Calculated properties

HSE06 gives In3AlGaP2As3 (space group Pm) an E_f of -0.40 eV/atom. SevenNet-0 (machine-learned potential) gives Rh3BSn (space group P4/mbm) an E_f of -0.48 eV/atom. r2SCAN predicts that Ba3AsPO2Se6 (space group P3m1) has an E_f of -1.60 eV/atom. r2SCAN predicts that Ta2Mo4RuIr (space group Pmmm) has an E_f of -0.15 eV/atom. rev-vdW-DF2 predicts that In2Al4Te5Se (space group Cm) has an E_f of -0.39 eV/atom. HSE06 gives SrMgGaGe2 (space group I-4m2) (remark: doubtful: it includes the strain energy of another functional's geometry) an E_f of -0.39 eV/atom. r2SCAN+D3(BJ) predicts that BaZnO2 (space group Pna21) has an E_f of -2.21 eV/atom. PBEsol gives NiAu4Zn3 (space group P4/mmm) an E_f of -0.16 eV/atom. PBEsol gives LaPtRhGe2 (space group P4/nmm) an E_f of -0.99 eV/atom. LDA predicts that Zr2TiN (space group P63/mmc) (remark: doubtful: it includes the strain energy of another functional's geometry) has an E_f of -1.03 eV/atom. rev-vdW-DF2 gives Bi4S2TeSeCl4 (space group Cm) an E_f of -0.72 eV/atom. r2SCAN+SOC predicts that TiIrPdCu (space group F-43m) (remark: doubtful: it includes the strain energy of another functional's geometry) has an E_f of -0.52 eV/atom. r2SCAN+SOC gives Sr3Mg2Zn7 (space group C2/m) (remark: doubtful: it includes the strain energy of another functional's geometry) an E_f of -0.18 eV/atom. HSE06 gives Zr2CoNiPd2Ge3 (space group Amm2) an E_f of -0.59 eV/atom. PET-OMat-S (machine-learned potential) predicts that ScCrW4 (space group Cm) has an E_f of 0.13 eV/atom. mBEEF gives Ge5Se6 (space group C2/m) (remark: doubtful: it includes the strain energy of another functional's geometry) an E_f of -0.07 eV/atom.